1. reaction CO* → C* + O* on Al/Co-terminated CoAl(110) precovered with 6.6 AlCl per nm², 0.91 nm² cell: optB88-vdW//rev-vdW-DF2 (remark: the same calculation in rev-vdW-DF2 missed its lab check on clean surfaces' barriers) E<sub>a</sub> from the adsorbed reactant 2.13 eV, activation energy of the reverse reaction from the separately adsorbed products 1.64 eV, difference in gas-referenced transition-state energy between the covered and clean surfaces (covered − clean) 0.28 eV
2. decomposition of adsorbed SiF<sub>4</sub> to adsorbed SiF<sub>3</sub> and adsorbed F on silicon-terminated tetragonal WSi<sub>2</sub>(112) with 14.5 extra silicon atoms preadsorbed per square nanometer, 1.24 nm² cell: harmonic transition-state theory on optB88-vdW//rev-vdW-DF2 (remark: the same calculation in rev-vdW-DF2 missed its lab check on clean surfaces' barriers; an adsorbed state may be short-lived; the barrier may be far too high, as the path may not begin at the reactant's lowest pose; the search may have missed a lower arrangement of the layer; DFT didn't follow the whole path) decadic logarithm of the forward rate coefficient in s⁻¹ at 200 °C 4.6, decadic logarithm of the forward rate coefficient in s⁻¹ at 300 °C 5.8, decadic logarithm of the forward rate coefficient in s⁻¹ at 400 °C 6.7
3. α-cristobalite SiO<sub>2</sub>(101) slab with single (Q3) silanols at a coverage of 4.9 nm⁻², C atom (in C5H14OSbSeSi; bonded to 3 H and C) of the adsorbed product of the step O-Sb(OEt)2* + Se(SiMe3)2 → O-Sb(OEt)(Se(SiMe3))* + SiMe3(OEt) (earlier: Sb(OEt)3 binds at O-H and loses OEt as EtOH), coverage 0.61 per nm²: PBEsol ΔSCF on r²SCAN+rVV10 geometries (remark: not checked against measurements; the product may have lower forms; less sure, as electrons probably drifted into a level that the hole pulls down) core-level C 1s binding-energy shift (relative to C bonded to 3 H and C in gaseous Sb(OEt)3) -0.20 eV
4. ferroelectric lithium metatantalate (space group R3c), point defect Fe<sub>Li</sub>: DD-RSH-CAM d<sub>min</sub>(Fe–O), q = +4 1.90 Å, off-center displacement of Fe (charge state +4) 0.13 Å, d<sub>min</sub>(Fe–O), q = +3 1.91 Å, off-center displacement of Fe (charge state +3) 0.13 Å, d<sub>min</sub>(Fe–O), q = +2 1.98 Å, off-center displacement of Fe (charge state +2) 0.13 Å
5. gaseous CF3Cl, name: chlorotrifluoromethane: binary-encounter-Bethe (BEB) theory on G0W0 levels//ωB97X-D3(BJ) (remark: not checked against measurements) total EI cross section (200 eV) 6.93 Å², total EI cross section (500 eV) 4.46 Å², total EI cross section (1000 eV) 2.81 Å²
6. Sb on the Si site of a Si dangling bond with back bonds to two C and one N, near the interface of nitrided SiO<sub>2</sub> on (11-20) 4H-SiC, 0.7 Å into the 4H-SiC from interface 2: HISS (remark: one site in one model; shallow levels aren't counted) charge state of lowest formation energy for E<sub>F</sub> from E<sub>v</sub> to E<sub>c</sub> of 4H-SiC 0.00 e
7. B-substituted InGaZnO<sub>4</sub> (R3m, 11.1% of the Zn sublattice, 1.4×10²¹ cm⁻³), crystal with Ga and Zn in separate layers, periodic array of neutral dopants, at the undoped r2SCAN lattice, site symmetry m, no spin-orbit coupling: HSE06 on r²SCAN geometries (remark: not checked against measurements; another form is close in energy, and other methods may prefer it) E<sub>F</sub> − E<sub>C</sub> (rigid-band approximation, undoped host at the same electron concentration) 1.329 eV, density of states at the Fermi energy for a rigid-band model of the pristine host with equal electron density 2e+21 per eV per cm³
8. tetragonal SrTiO3 (space group I4/mcm), Pt on Ti's site, charge +1, spin 1/2, about C1 symmetry, nucleus: O with 1 Pt at 1.95 Å, 1 Ti at 2.01 Å and 2 Sr at 2.65 to 2.69 Å, 1.95 Å from the atom with the most spin: r²SCAN on HSE06 geometries (remark: some of the distortion may be the host's own; in a test radical the isotropic part was over 25% off the all-electron value) ¹⁷O A<sub>iso</sub> -9.64 MHz, ¹⁷O dipolar hyperfine coupling T (A∥ = a<sub>iso</sub> + 2T) -14.6 MHz
9. the aqueous cleavage of the Si-O bond of SiH3-OSiH3 (a cluster model of hydrogen silsesquioxane) by OH⁻, 3 further explicit waters, etchant at 1 mol/L, associative path: ωB97M-V/SMD//B3LYP-D4 (remark: this method missed its lab check) gas-phase electronic component of the free-energy barrier at 25 °C -71.3 kJ mol⁻¹, continuum solvation correction ΔΔG_solv to the free-energy barrier at 25 °C 46.0 kJ mol⁻¹, zero-point correction to the Gibbs free energy barrier at 25 °C 6.3 kJ mol⁻¹, thermal enthalpy term ΔH‡_therm of the Gibbs energy of activation at 25 °C -2.1 kJ mol⁻¹, −TΔ‡S (25 °C) 53.0 kJ mol⁻¹
10. hydroxylated monoclinic HfO<sub>2</sub>(-111) surface (2.3 terminal OH/nm², 2.3 bridging OH/nm²), O atom (in C6H15O3Ti; bonded to C and Ti, and to Hf of the surface) of the adsorbed product of the step O-Ti(OiPr)3* + H2O → O-Ti(OH)(OiPr)2* + iPrOH (earlier: Ti(OiPr)4 binds at O-H and loses OiPr as iPrOH), coverage 0.76 per nm²: r²SCAN ΔSCF on r²SCAN+rVV10 geometries (remark: its lab check passed, but had no case like this; the product may have lower forms) O 1s binding energy (referenced to the vacuum level of the adsorbate-free surface, calibrated to one measured line) 536.49 eV, O 1s chemical shift referenced to the substrate's own O 1s line 1.29 eV, O 1s core-level shift excluding final-state screening, relative to the same line of the substrate 0.83 eV, O 1s final-state shift vs. the substrate line 0.46 eV
11. a-InGaZnO<sub>4</sub> cooled at a rate of 270 × 10¹² K/s, O atom (neighbours Ga at 1.85 Å (which has 4 O), In at 2.06 Å (5 O), In at 2.14 Å (6 O)), defect-free, quenched sample 5, 1 eV broadening, energy scale calibrated to ZnO's measured peak: r²SCAN with half a core hole (remark: not checked against measurements; a learned potential made the glass) absolute height of the 1st of 3 peaks in the oxygen K-edge absorption spectrum 0.90 Mb, absolute height of the 2nd of 3 peaks in the oxygen K-edge absorption spectrum 1.15 Mb, O K-edge absorption cross section at the 3rd of 3 peaks 0.46 Mb
12. gallium zinc oxide (amorphous, 5 Ga per 1 Zn), O atom (bonded to 3 Ga; 1.90 Å from the defect) at an O vacancy (charge +2; the missing O was bonded to 3 Ga; nearest metals Ga at 1.5 Å, Ga at 2.0 Å, Ga at 2.8 Å, Ga at 3.0 Å and Ga at 3.4 Å): DFT (r2SCAN) (remark: such values missed their lab check; a learned potential made the glass) ¹⁷O quadrupole coupling constant (C_Q) 4.41 MHz, EFG tensor asymmetry 0.44
13. nickel cluster (n = 3) on a bare RuO<sub>2</sub>(110) substrate, lowest flat-lying form: DFT-PBEsol (remark: the slab's magnetism may be an artefact) smallest Ni-Ni separation within the cluster 2.25 Å, nearest-neighbour distance to surface O 1.84 Å, total Bader charge of the cluster 1.33 e, cluster-projected net spin moment, Hirshfeld scheme 2.5 μB, energy to detach the cluster from the support with its shape held frozen (positive if bound) 7.29 eV
14. indium zinc oxide (amorphous, 5 In per 1 Zn), O atom (bonded to 3 In and 1 Zn; 3.29 Å from the defect) at an O vacancy (charge 0; the missing O was bonded to 3 In; nearest metals In at 1.8 Å, In at 1.9 Å, In at 2.2 Å, Zn at 3.4 Å and Zn at 3.5 Å): HSE06 on r²SCAN geometries (remark: such values missed their lab check; a learned potential made the glass; it may ionize in a larger cell; includes a lasting rearrangement of the glass) ¹⁷O quadrupole coupling constant (C_Q) -3.18 MHz
15. MgO (space group Fm-3m), N on O's site next to Na on Mg's site, charge 0, spin 1, about C2v symmetry, nucleus: Na with 5 O at 2.15 to 2.22 Å and 1 N at 2.24 Å, part of the defect, 2.24 Å from the atom with the most spin: r²SCAN on HSE06 geometries C<sub>Q</sub>(²³Na) 1.86 MHz, local spin population from Voronoi analysis 0.020 electrons
16. wurtzite aluminium nitride, S<sub>N</sub>-Li<sub>Al</sub>, charge 0, spin 1/2, about Cs symmetry, nucleus: Al with 4 N at 1.89 to 1.90 Å, 1.89 Å from the atom with the most spin: DD-PBE0 on HSE06 geometries (remark: the isotropic part lacks core polarization) isotropic ²⁷Al HFCC -25.6 MHz, axial part b of the aluminum-27 hyperfine interaction (A∥ = A<sub>iso</sub> + 2b) 0.69 MHz
17. Mg in place of Ti at the 180° domain wall on (100) in tetragonal BaTiO3, with a and b clamped to SrTiO3, charge -2, defect at (0.5, 0.5, 0.5) of the non-polar parent's cell, one defect per 65 Å² of wall: r²SCAN+rVV10 (remark: not checked against measurements; the defect partly reverses its neighbours; uncorrected for its images' field, which can attract the wall) binding energy of the defect to the domain wall, positive for attraction 0.033 eV, absolute value of the defect energy difference between the two domains 0.000 eV
18. initially bare anatase TiO2(001), after replacing 7.0 O per nm² by 2 Cl each, 1.28 nm² cell: r²SCAN+rVV10 (remark: a rebuilt layer, which a real surface needn't reach; from a provisional projection; the starting surface has a lower form) avg. ICOHP (Ti–O back bonds, intact), before modification, surface Ti binding 1 added Cl -4.38 eV, mean ICOHP of the intact Ti–O back bonds after modification, for surface Ti bonded to 1 added Cl -4.71 eV
19. reaction CH2C(C)CH* → CH2CC* + CH* on Al-terminated RuAl(100) precovered with 1.9 tmm per nm², 1.07 nm² cell, tmm: trimethylenemethane: rev-vdW-DF2 (remark: this method missed its lab check on clean surfaces' barriers; the barrier may be far too high, as the path may not begin at the reactant's lowest pose) difference in gas-referenced transition-state energy between the covered and clean surfaces (covered − clean) 0.03 eV
20. α-gallium mononitride, point defect Cl<sub>i</sub>, charge +1, no free-carrier scattering, 1e20 defects/cm³: r²SCAN + T-matrix and Boltzmann transport (remark: this method missed its lab check on dopants that give free carriers; the defect's scattering is probably a little low) κ<sub>L</sub> (⊥ c, 300 K) 71.2 W/mK, κ<sub>L</sub> ∥ c at room temperature 65.6 W/mK
21. SiBrI(ads) → SiBr(ads) + I(ads) on Si-terminated C54-phase TiSi<sub>2</sub>(111): harmonic transition-state theory on optB88-vdW//rev-vdW-DF2 (remark: the same calculation in rev-vdW-DF2 missed its lab check on barriers; no saddle, as the path falls straight to the products) decadic logarithm of the forward rate coefficient in s⁻¹ at 200 °C 10.1, decadic logarithm of the forward rate coefficient in s⁻¹ at 300 °C 10.5, decadic logarithm of the forward rate coefficient in s⁻¹ at 400 °C 10.8, lg(k<sub>rev</sub>/s⁻¹) at 300 °C, site-normalised, unit coverages 10.1
22. hydrolysis of the Si–H bond of SiH(OH)<sub>2</sub>-H in water, 3 further explicit waters, in pure water, associative path: ωB97M-V/SMD//B3LYP-D4 (remark: this method missed its lab check) gas-phase electronic component of the free-energy barrier at 25 °C 41.1 kJ mol⁻¹, continuum solvation correction ΔΔG_solv to the free-energy barrier at 25 °C 16.6 kJ mol⁻¹, zero-point correction to the Gibbs free energy barrier at 25 °C 1.6 kJ mol⁻¹, thermal enthalpy term ΔH‡_therm of the Gibbs energy of activation at 25 °C -4.6 kJ mol⁻¹, −TΔ‡S (25 °C) 48.8 kJ mol⁻¹
23. the reaction SiH3SiHSiH3* → SiH3SiH* + SiH3* on Si-terminated Mo5Si3(110): r²SCAN+rVV10//rev-vdW-DF2 (remark: not checked against measurements) surface reaction energy ΔE, each adsorbate in its own cell -1.16 eV
24. amorphous In-Ga-Zn oxide (In:Ga:Zn = 5:1:6), Ga atom (with a share of the trapped electrons; neighbours O at 1.88, 1.91, 2.04 and 2.12 Å; nearest metal In at 2.75 Å; 2.75 Å from the defect) at interstitial H (charge -1; as a hydroxyl; nearest metals Zn at 2.4 Å, Zn at 2.4 Å, Zn at 2.4 Å, Ga at 2.6 Å and In at 2.7 Å): HSE06 ΔSCF on r²SCAN geometries (remark: not checked against measurements; a learned potential made the glass; it may ionize in a larger cell; metals trap two of the electrons, and in HSE06 such forms are almost never as stable as charge +1; includes a lasting rearrangement of the glass; without the cell's charged background, about 0.2 eV higher per unit of positive charge) Ga 2p core-level binding energy shift relative to the Ga average in the defect-free film -1.22 eV